Simulation summary

With r²SCAN, we obtain for the As_{i} defect in hexagonal Al1 N3 Zr4 (space group P6_3/mmc) (remark: with the framework broken) a binding energy of a single interstitial As atom of -0.05 eV.